Q: What does PET-OMAD-S (machine-learned potential) give for Hf2TaNbC4 (No. 44)?
A: The V/N is 12 A^3/atom.

Q: What does r²SCAN give for SnTiSi2O8 (Cmmm)?
A: The V/N is 9 A^3/atom.

Q: What does r²SCAN give for ZrMoN2 (No. 166) (at p = 10 GPa)?
A: The V/N is 11 A^3/atom.

Q: What does PET-MAD-S 1.6 (machine-learned potential) give for PbPd2O3 (No. 65) (at p = 4 GPa)?
A: The V/N is 14 A^3/atom.

Task: estimate the rev-vdW-DF2 result for Pt3S2Se4 (No. 12) (-2.4% uniaxial deformation along [010]).
Answer: V/N 20 A^3/atom

Q: What does Stillinger-Weber (force field) give for CdHgTe2 (R3m) (-1.5% uniaxial strain along [1-100])?
A: The V/N is 34 A^3/atom.

Q: What does PBE+D3(BJ) give for Sn3S5Se (No. 8)?
A: The V/N is 23 A^3/atom.

Task: estimate the PET-OMat-S (machine-learned potential) result for W2MoCrC4 (No. 25) (67% unlike-species pairs, Pmm2 ordering).
Answer: V/N 10 A^3/atom